Computed values

Within transition-state theory on rev-vdW-DF2//r2SCAN+rVV10, the reaction O-H* + MoO2Br2 → O-MoO2Br* + HBr on a-SiO2 (4.1 OH/nm²) (1.45 nm² cell, gas at 10 Pa) (remark: not checked against measurements; one patch of a glass that a learned potential made; the slab has a lower form) is found to have a k_B T² d ln k_des/dT for the gaseous product at 250 °C of 0.26 eV and a log10 of the desorption rate constant of the gaseous product in s⁻¹ at 250 °C of 12.4.
The reaction [C5H7O2]* + Ru(dmbd)(CO)3 → [C5H7O2]Ru(dmbd)(CO)2* + CO (Ru(dmbd)(CO)3 = tricarbonyl(2,3-dimethylbutadiene)ruthenium) at a full inhibitor layer of acetylacetone (enol) (bound by Hacac + NH2* → C5H7O2* + NH3; 3.4 per nm²) on a-Si3N4 with 4.3 NH2/nm² and 4.3 NH/nm² (1.16 nm² cell, gas at 10 Pa) was studied in transition-state theory on optB88-vdW//r2SCAN+rVV10 (remark: not checked against measurements; its edge-sharing tetrahedra may be unusually reactive; one patch of a glass that a learned potential made; the slab has a lower form; with estimated vibrations), where its k_B T² d ln k_des/dT for the gaseous product at 250 °C equals 0.28 eV and its log10 of the desorption rate constant of the gaseous product in s⁻¹ at 250 °C equals 9.9.